Simulation summary

* zinc at the Σ11 [1-10](113) symmetrical tilt grain boundary in body-centered cubic molybdenum, solute coverage of 1.01 nm⁻²: RPBE (remark: the same calculation in r2SCAN missed its lab check) solute segregation energy from its most stable site in bulk Mo to the most favourable segregation site (negative for exothermic segregation) -0.54 eV